When the (011) face of Y-Rh-Pd compound Y4RhPd3 (Pmm2) (terminated by a half-occupied layer of Y over Y, Pd and Rh and, on the other side, terminated by a half-occupied layer of Y over Pd, Pd, Y and Y) is calculated with r²SCAN, the averaged surface energy E_surf is 1.47 J m⁻² and the mean tensile surface stress τ (in-plane average) is 0.7 N/m.
When interstitial K (K_i) in ferroelectric orthorhombic hafnium oxide is calculated with DD-RSH-CAM (remark: further charges may be stable), the (0/+) donor level above the valence band is 5.50 eV and the (0/+) donor level below the conduction band is 1.69 eV.